Calculated properties

crystal  symmetry  theory  result
MoRh5  Cmmm  r2SCAN  enthalpy of formation -0.2 eV/atom
AuLa2Pd3Sb4  P-4m2  r2SCAN  lightness in the CIE L*a*b* color space 78; a* -2; CIE b* 3; metric chroma C*ab 3
AuCuTi2  P4/mmm  r2SCAN  density of states at the Fermi energy including spin-orbit interaction 0.72 per eV per atom
BiCl7Sn2  C2/c  r2SCAN+rVV10  ⟨V_Bader⟩(Bi) 22.4 Å3; ⟨V_Bader⟩(Sn) 26.7 Å3; ⟨V_Bader⟩(Cl) 29.1 Å3
ScNbN2  P63/mmc  r2SCAN  enthalpy of formation -1.9 eV/atom
Cl6GaKPa  P-31c  r2SCAN+rVV10 shifted to the HSE06 gap  zero-frequency electronic refractive index 1.70; ε∞ 2.87; real refractive index (589 nm) 1.72; long-wavelength Δn 0.049; Δn(589 nm) 0.054; reciprocal dispersive power 38
MnMo2NSn  P4/mmm  r2SCAN  PDOS(EF) of molybdenum 4d orbitals per eV per atom of Mo 0.86; PDOS(EF) of manganese 3d orbitals per eV per atom of Mn 0.46; PDOS(EF) of tin 5s orbitals per eV per atom of Sn 0.036; PDOS(EF) of tin 5p orbitals per eV per atom of Sn 0.13; PDOS(EF) of nitrogen 2p orbitals per eV per atom of N 0.065
C16H10AgClN2O4  Pc  r2SCAN+rVV10  K/G 2.76; longitudinal elastic wave velocity (vl) 3.38 km s⁻¹; vt 1.67 km s⁻¹; average elastic wave velocity vm 1.87 km s⁻¹; Debye temperature 258 K; κ_min 0.80 W/m-K
Al7Cu2La2Y  R-3m  r2SCAN  lightness in the CIE L*a*b* color space 83; a* 0.00; CIE b* 0.00; metric chroma C*ab 0.00
C6H15NO8  P21  r2SCAN+rVV10  effective mass of electrons 7.80 m_0
Li3Nb4O12Zn  P1  r2SCAN  computed energy gap 0.0 eV
NbPRu  Pnma  r2SCAN  lightness in the CIE L*a*b* color space 80; a* 0.00; CIE b* 0.00; metric chroma C*ab 0.00